First-principles data

DFT (PBEsol) run on Sc₅RuAg₄ intermetallic (P4/mmm) finished: enthalpy of formation = -0.38 eV per atom